DFT results

optB88-vdW run on Li2O [P42/mnm] finished: enthalpy of formation = -2.0 eV/atom; vs measured: Li2O (Fm-3m): formation enthalpy = -141.7 kcal/mol
PBEsol run on Sr3Pd3Ga2Sn [No. 38] finished: enthalpy of formation = -0.6 eV/atom